crystal; symmetry; theory; relative energy E_rel (reference: Immm structure) [meV atom⁻¹]
CaO2 (calcium peroxide); Cmcm; PET-MAD-S 1.6 (machine-learned potential); 46.85